Calculated properties

At the r²SCAN+rVV10 level, tetragonal Zn$_4$SbAsI$_2$(001) (space group I$\bar{4}$2m) shows an E$_{surf}$ of 0.36 J m-2.

At the r2SCAN level, tetragonal KCu$_2$SiS$_2$F$_3$(102) (space group P$\bar{4}$) shows an E$_{surf}$ of 0.28 J m-2.

At the PBEsol level, tetragonal Mg$_5$Zr$_2$Sb$_4$(001) (space group P$\bar{4}$m2) shows an E$_{surf}$ of 0.58 J m-2.

At the r2SCAN level, D019 Ti$_3$In(0001) shows an E$_{surf}$ of 1.86 J m-2.

At the r²SCAN+rVV10 level, the (012) surface of LiMoOCl2F3 (space group P-1) shows an E$_{surf}$ of 0.26 J m-2.

At the r²SCAN+rVV10 level, orthorhombic K$_2$PdP$_2$(110) (space group Cmcm) shows an E$_{surf}$ of 0.39 J m-2.

At the r2SCAN level, tetragonal Sc$_4$GaGe$_3$O$_4$(102) (space group P$\bar{4}$m2) shows an E$_{surf}$ of 0.93 J m-2.

At the r²SCAN+U+rVV10 level, cubic MnCl$_2$(110) (space group Fd$\bar{3}$m) shows an E$_{surf}$ of 0.41 J m-2.

At the r²SCAN+rVV10 level, orthorhombic RbAgCdTe$_2$(041) (space group Cccm) shows an E$_{surf}$ of 0.40 J m-2.

At the r²SCAN+rVV10 level, tetragonal Mg$_3$VS$_4$(001) (space group I4/mmm) shows an E$_{surf}$ of 0.71 J m-2.

At the r2SCAN level, the (100) surface of antiperovskite Sc3InN (space group Pm-3m) shows an E$_{surf}$ of 1.46 J m-2.

At the r²SCAN+rVV10 level, monoclinic TlSmW$_2$O$_8$(20$\bar{1}$) (space group C2/c) shows an E$_{surf}$ of 0.91 J m-2.